Simulation summary

| Formula | Space group | Case | Theory | Remark | Result |
|---|---|---|---|---|---|
| rock-salt magnesium oxide | - | C on the O site | DFT (r2SCAN) | - | distance from the C atom to its nearest neighbour, O (charge +4) 1.47 Å; displacement of the C atom from the lattice site (charge +4) 1.76 Å; distance from the C atom to its nearest neighbour, Mg (charge +1) 2.25 Å; displacement of the C atom from the lattice site (charge +1) 0.00 Å |
| elementary step RuH(PF2)(PF3)* + * → RuH(PF3)* + PF2* on Ru(0001) | - | - | RPBE//rev-vdW-DF2 | this method puts whole depositions too far uphill; a bond is so stretched that an adsorbate may be little more than its pieces; a ligand is bound by another atom than usual | reaction energy (each species adsorbed separately) 0.15 eV |
| underdense amorphous InGaZnO4 of density 5.53 g/cm³ | - | Ga atom (bonded to 4 O at 1.82 to 1.87 Å), quenched sample no. 5, free of defects | r²SCAN with semicore states | such values missed their lab check; a learned potential made the glass | quadrupole coupling C_Q of ⁷¹Ga 19.8 MHz |
| pristine anatase TiO2(101) | - | ordered monolayer of the carboxylic acid C11H5F17O2 (R-COOH → RCOO* + H*, R = 1H,1H,2H,2H-perfluorodecyl, H* on a surface anion), areal density 2.07 nm⁻², 2-molecule supercell | rev-vdW-DF2 | this kind of calculation missed its lab check | monolayer thickness (from the uncoated surface's top atom to the molecules', not counting H) 9.1 Å |
| one Mn adatom on free-standing monolayer h-BN with a four-atom hole (one N and its three neighbours) whose 6 rim atoms each carry one H | - | - | RPBE on r²SCAN+rVV10 geometries | the same calculation in r2SCAN+rVV10 missed its lab check | binding energy (at its deepest site, against the free atom, positive if bound) -0.07 eV; energy relative to the free atom (at the transition state for passing through) 1.38 eV; energy relative to an adatom on the pristine sheet (at its deepest site) -0.01 eV; energy relative to an adatom on the pristine sheet (at the transition state for passing through) 1.30 eV |
| CH3N(CH2)CH2CN(CH3)CH3 adsorbed on the Co(0001) surface | - | - | optB88-vdW//rev-vdW-DF2 | the same calculation in rev-vdW-DF2 missed its lab check | formation energy (against CH4(g), NH3(g) and H2(g)) 5.43 eV |
| RuSi | Pm-3m | cleavage on the (110) plane, cut between atomic planes 2.06 Å apart, with Ru and Si outermost on both sides | DFT (r2SCAN) | - | rigid separation energy (at a rigid opening of 0.15 Å) 0.166 J/m²; rigid separation energy (at a rigid opening of 0.3 Å) 0.551 J/m²; rigid separation energy (at a rigid opening of 0.37 Å) 0.765 J/m²; rigid separation energy (at a rigid opening of 0.45 Å) 1.011 J/m²; rigid separation energy (at a rigid opening of 0.6 Å) 1.435 J/m²; rigid separation energy (at a rigid opening of 0.8 Å) 1.907 J/m² |
| gaseous W(CO)4(NCMe)⁻ | - | doublet, anion of: (acetonitrile)tetracarbonyltungsten | ωB97X-D3(BJ) | - | Hirshfeld charge on the W atom -0.04 e; least positive Hirshfeld charge on one carbonyl ligand -0.28 e; most positive Hirshfeld charge on one carbonyl ligand -0.25 e; Hirshfeld charge on the acetonitrile ligand 0.08 e; Hirshfeld spin population on the W atom 0.38; lowest Hirshfeld spin population on one carbonyl ligand -0.05 |